First-principles data

[optB88-vdW//rev-vdW-DF2] the reaction N2O* → NO* + N* on Ir(111) precovered with 2.5 Me-amd per nm², 1.61 nm² cell, Me-amd: N,N'-dimethylacetamidinate (remark: the same calculation in rev-vdW-DF2 missed its lab check on clean surfaces' barriers; the barrier may be too high, as the path starts above the reactants' lowest state): activation barrier relative to the adsorbed reactant = 0.76 eV, reverse barrier referenced to the products adsorbed separately = 1.76 eV, transition-state energy referenced to the vapour-phase reactant = -0.37 eV
[r2SCAN+rVV10//rev-vdW-DF2] elementary step AlBr2* + * → AlBr* + Br* on W(110) (remark: the same calculation in rev-vdW-DF2 missed its lab check; a bond is so stretched that an adsorbate may be little more than its pieces): activation barrier relative to the adsorbed reactant = 0.03 eV